First-principles data

When MnRu2Co in P3m1 is calculated with DFT-r2SCAN, the electronic density of states near the Fermi level (within about 0.2 eV) is 0.921 states/eV per atom, the avg. Fermi velocity vF is 3.624 10⁵ m/s, the spin polarization around the Fermi energy is -12.45 % and the maximum local spin moment is 2.894 μB.